1. cubic zinc monoselenide, B replacing Zn, 1 in 16: DFT-r2SCAN ΔE_sub 4.10 eV